Simulation summary

r2SCAN+rVV10 gives the reaction HfCl4 → HfCl3* + Cl* at a full inhibitor layer of butanethiol (bound by BuSH → C4H9S* + ½ H2; 5.3 per nm²) on (2×1)-O/W(110) with 1/2 ML of O at 3-fold sites (1.70 nm² cell) (remark: not checked against measurements; from a constrained structure, not a true saddle) an ETS − E(separated reactants) of 4.24 eV and an activation barrier from the adsorbed state of 4.65 eV. transition-state theory on rev-vdW-DF2//r2SCAN+rVV10 predicts that the reaction [C6H5N]H* + ZnEt2 → [C6H5N]ZnEt* + C2H6 (ZnEt2 = diethylzinc) at a full inhibitor layer of aniline (bound by aniline + OH* → C6H6N* + H2O; 4.2 per nm²) on amorphous HfO2 surface with an OH density of 6.7 nm⁻² (1.19 nm² cell, gas at 10 Pa) (remark: not checked against measurements; one patch of a glass that a learned potential made; with estimated vibrations) has a log10(r_net / s⁻¹) per site at 150 °C, competing reactions neglected of -16.6, a log10(r_net / s⁻¹) per site at 250 °C, competing reactions neglected of -13.8 and a log10(r_net / s⁻¹) per site at 350 °C, competing reactions neglected of -11.8. r2SCAN+rVV10 predicts that the reaction [C6H5N]H* + CoCp(CO)2 → [C6H5N]Co(CO)2* + CpH (CoCp(CO)2 = dicarbonyl(cyclopentadienyl)cobalt) at a full inhibitor layer of aniline (bound by aniline → C6H6N* + ½ H2; 2.0 per nm²), less one molecule per cell, on bare Co(0001) slab (1.47 nm² cell) (remark: other bonds change too) has a Bader partial charge on the reacting N atom in the transition-state structure of -1.19 e, a Bader partial charge on the reacting H atom in the transition-state structure of 0.31 e, a Bader partial charge on the reacting Co atom in the transition-state structure of 0.58 e and a Bader partial charge on the reacting C atom in the transition-state structure of -0.16 e. transition-state theory on optB88-vdW//r2SCAN+rVV10 gives the reaction Mo(CO)6 → Mo(CO)5* + CO* at a full inhibitor layer of butylphosphonic acid (bound by BuPO3H2 → PC4H10O3* + ½ H2; 5.6 per nm²), less one molecule per cell, on clean (100) surface of TiN (1.78 nm² cell, gas at 10 Pa) (remark: not checked against measurements; a surface atom is drawn up, over an unknown barrier; from a constrained structure, not a true saddle; its electronic state is in doubt; the final products' energy is unknown; with estimated vibrations) a log10(r_net / s⁻¹) per site at 150 °C, competing reactions neglected of -65.5, a log10(r_net / s⁻¹) per site at 250 °C, competing reactions neglected of -53.3 and a log10(r_net / s⁻¹) per site at 350 °C, competing reactions neglected of -45.1.